crystal & space group & theory & density [g/cm³] & energy above competing phases [meV/atom] & cohesive energy [eV/atom] \\
\hline
FHO$_3$Si$_2$ & C2 & r2SCAN & 1.32 & 26 & 5.53 \\